First-principles data

Crystal & Space group & Case & Method & Remark & Result \\
\hline
the gas-phase dissociative electron attachment e⁻ + NSi2H6 → SiH3NSiH2 + H⁻ & - & parent molecule: disilylaminyl radical & PBE0-D3(BJ)//ωB97X-D3(BJ) & not checked against measurements & thermochemical threshold energy at 0 K 1.20 eV \\
wurtzite gallium nitride & No. 186 & $\mathrm{Fe_{Ga}}$-$\mathrm{H_{i}}$ associate, charge 0, spin 2, about Cs symmetry, nucleus: Ga with 4 N at 1.93 to 1.95 Å, 3.24 Å from the atom with the most spin, mean of 2 alike & PBEsol on HSE06 geometries & the isotropic part lacks core polarization & isotropic ⁶⁹Ga hyperfine coupling a 17.3 MHz; axial ⁶⁹Ga hyperfine coupling b (A∥ = a + 2b) 1.52 MHz \\
aqueous-phase Si–O bond scission in the SiO$_{2}$ cluster model Si(OH)$_{3}$-OSiH$_{3}$ by HO$_{2}$⁻ without O–O cleavage in the anion & - & 3 added explicit waters, c(etchant) = 1 mol/L, along the associative path & ωB97M-V/SMD//B3LYP-D4 & this method missed its lab check & electronic energy of the reactant complex relative to the separated reactants -82.6 kJ/mol; electronic energy of the first transition state relative to the separated reactants (Si-O forms) -52.3 kJ/mol; electronic energy of the intermediate relative to the separated reactants (adduct) -73.0 kJ/mol; electronic energy of the second transition state relative to the separated reactants (Si-O breaks) -23.8 kJ/mol; electronic energy of the product complex relative to the separated reactants -61.3 kJ/mol \\
clean Ru(0001) surface & - & isopropanol adsorbed, simulation cell cross-section 1.01 nm² & r2SCAN+rVV10 & - & molecular adsorption energy (negative if bound) -1.09 eV \\
amorphous mixed oxide of indium, gallium and zinc in the atomic proportions 5:1:6 & - & Ga atom (bonded to 4 O at 1.81 to 1.87 Å), pristine structure from quench run 1 & LAK on r2SCAN geometries & such values missed their lab check; a learned potential made the glass; the sign means little, as η is near 1 & quadrupole coupling C_Q of ⁷¹Ga -12.4 MHz \\
chlorine interstitial defect in a-In-Ga-O, In/Ga = 2/1 & - & charge -1, as a chloride ion, with Cl bonded to Ga at 2.33 Å, In at 2.64 Å, In at 2.92 Å & r²SCAN & a learned potential made the glass & highest harmonic wavenumber of the defect's atoms, with the host held 289 cm-1; Bader charge of that Cl -0.65 e \\
dissociation step [Zn(C$_{6}$H$_{5}$O$_{2}$)(H$_{2}$O)$_{4}$]⁺ = [Zn(C$_{6}$H$_{4}$O$_{2}$)(H$_{2}$O)$_{4}$] + H⁺ (aqueous) & - & ligand, in any protonation state: catecholate & ωB97M-V/SMD//B3LYP-D4 with no outer waters and a literature proton hydration energy & this method missed its lab check; the method's mean absolute error on like measurements is 4.1 log units & pKa at 25 °C 6.1; standard Gibbs energy of reaction at 25 °C 35.1 kJ/mol \\
N$_{2}$/Cu(111) adsorption system & - & - & detailed balance with unit sticking on rev-vdW-DF2 & this method missed its lab check on binding energies & log10 of the desorption rate constant in s⁻¹ (200 °C) 12.5; log10 of the desorption rate constant in s⁻¹ (300 °C) 12.5; log10 of the desorption rate constant in s⁻¹ (400 °C) 12.4 \\
gas-phase negative ion formation via e⁻ + MoO(NH$_{2}$) → Mo(NH$_{2}$) + O⁻ & - & - & r2SCAN-D4//ωB97X-D3(BJ) & not checked against measurements; a structure keeps a stray imaginary mode & thermochemical threshold energy at 0 K 5.14 eV \\
otherwise H-covered Si(110) & - & reaction Cl* + H* → HCl(g) (recombinative desorption) at two bonded surface atoms (Si-Cl and Ge-H), 1.25 nm² cell & RPBE//r2SCAN+rVV10 & r2SCAN+rVV10 missed its lab check on barriers & activation barrier 2.16 eV; reverse barrier (from the adsorbed products) 0.10 eV; overall barrier (largest rise from any state to a later one, desorption included) 2.16 eV \\
O vacancy that has trapped two H in amorphous In–Ga oxide of composition In:Ga = 1:2 & - & - & r²SCAN & a learned potential made the glass; not checked against measurements; the RPA puts such levels lower in energy & standard deviation over sites of the transition level (+2/0) 0.27 eV; standard deviation over sites of the transition level (+2/0, after any downhill hop at each charge) 0.22 eV \\
amorphous HfO$_{2}$ with 6.7 OH/nm² & - & reaction Hf(NMe2)4 → HfC8H24N4(H)* (in which the surface's O-H bond parts, with what it took from the surface in brackets; Hf(NMe2)4 = tetrakis(dimethylamido)hafnium) at a full inhibitor layer of trimethoxy(phenyl)silane (bound by SiPh(OMe)3 + H* → SiC8H11O2* + CH4O; 2.5 per nm²), simulation cell cross-section 1.19 nm² & r2SCAN+rVV10 & a surface atom is drawn up, over an unknown barrier; an unconfirmed saddle; one patch of a glass that a learned potential made & reacting N-H distance at the transition state 1.27 Å; reacting O-H distance at the transition state 1.28 Å \\